When Pt substituting for Si (Pt_Si) in β-Si₃N₄ (charge +1, spin 1/2, about Cs symmetry, nucleus: N with 3 Si at 1.71 to 1.73 Å, 4.39 Å from the atom with the most spin) is calculated with r2SCAN on HSE06 geometries (remark: in a test radical the isotropic part was over 25% off the all-electron value), the isotropic ¹⁴N hfcc is 4.90 MHz and the axial part b of the ¹⁴N hyperfine interaction (A∥ = a_iso + 2b) is 1.68 MHz.